Simulation summary

Ga dangling bond (backed by three N) with added F near the interface of SiO2 on the polar faces of GaN, at a depth of 0.6 Å in GaN, measured from interface 1 between its Ga face (0001) and SiO2
functional: HSE
remark: one site in one model; shallow levels aren't counted; a lower structure may be missing
stable charge state across the GaN band gap: 0.00 e

N dangling bond (backed by three Ga) with Se in place of the N near the interface of Al2O3 on GaN(0001), at a depth of 1.3 Å in GaN, measured from interface 2 between its N face (000-1) and Al2O3
functional: HSE
remark: one site in one model; shallow levels aren't counted
stable charge state across the GaN band gap: 0.00 e